Computed values

[r2SCAN on r2SCAN+rVV10 geometries] dehydrated amorphous SiO2 with strained, exposed Si sites and 1.4 free OH/nm², C atom (in C3H5O2; bonded to 2 O and C) of reacted EtCOOH (split into C3H5O2 (on Si) and H (on O)), coverage 0.69 × 10¹⁴ cm⁻² (remark: one small patch, and a learned potential made the glass; the surface is metastable, as it has a lower form; other products may be lower; less sure, as electrons probably drifted into a level that the hole pulls down): Bader charge on core-ionised C, counting the hole's positive charge = 0.48 e, ΔN_Bader of the adsorbate (core-hole state minus ground state, overestimates charge transfer) = 0.12